YSe3 (space group C2) was studied in DFT-HSE06, where its calculated least direct gap equals 1.84 eV and its calculated band gap with spin-orbit coupling equals 1.46 eV.

Within DFT-r2SCAN, BaMg4GeSi2 (space group P4/mmm) (remark: metallic, and in good metals electrons carry most of the heat) is found to have a bulk over shear modulus of 1.16, a longitudinal sound speed of 5.97 km/s, a transverse sound speed of 3.78 km/s, a mean sound speed of 4.16 km/s, a Debye temperature of 436 K and a minimum lattice thermal conductivity of 0.93 W/(m K).